Computed values

crystal; space group; case; functional; remark; log10 of the vacancies per host atom needed to trap half of the Cl (100 °C); log10 of the vacancies per host atom needed to trap half of the Cl (400 °C); log10 of the vacancies per host atom needed to trap half of the Cl (800 °C)
Ta2AlC; P63/mmc; Cl trapped at a vacancy of Ta; r2SCAN; not checked against measurements; -23.2; -13.2; -8.6
hexagonal vanadium mononitride (VN); P-6m2; Cl bound to the N vacancy; RPBE on rescaled r2SCAN geometries; "not checked against measurements; the lowest interstitial has a host atom off its site, which may take a high barrier to reach; in the undisturbed crystal it would dissolve less, bind to vacancies much more strongly and perhaps move faster; the small cell strains the interstitial, raising its energy"; -99.0; -54.7; -34.1